First-principles data

Task: estimate the DFT-r2SCAN result for CaNiZnAl2 (I4mm) (same cell size and shape as SrNiZnAl2).
Answer: lowest zone-centre optic mode frequency (negative when imaginary) 116.0 cm-1

Q: What does PET-OMat-S (machine-learned potential) give for Mn2InAl (P4/mmm)?
A: The lowest zone-centre optic mode frequency (negative when imaginary) is 112.4 cm-1.